r²SCAN run on In₄Ni₂La₃ (#12) finished: CIE L* = 79, CIELAB a* = -2, b* (CIELAB color) = 2, CIELAB chroma = 3
r²SCAN run on Y₃Sr₂Ba₄Sb₃O₁₈ (#1) finished: theoretical density = 6.19 g/cm3
r2SCAN with spin–orbit coupling run on ScBi₂O₄F (#123) finished: SOC-induced valence-band spin splitting = 0.00 meV, coefficient α of the SOC-induced valence-band spin splitting = 0.00 eV Å, spin-orbit-induced spin splitting in the conduction band = 0.00 meV, k-linear conduction-band spin-splitting coefficient = 0.00 eV Å
r²SCAN run on Sc₅Si₂Bi₂ (#64) finished: unscreened plasma energy of the conduction electrons = 1.75 eV, smallest principal value of unscreened ħω_p = 1.00 eV, lowest plasmon energy = 15.59 eV, total solar absorptance of an opaque surface = 53 %, daylight transmittance of a 10 nm film = 31 %, spectral extent of optical hyperbolicity = 0.00 eV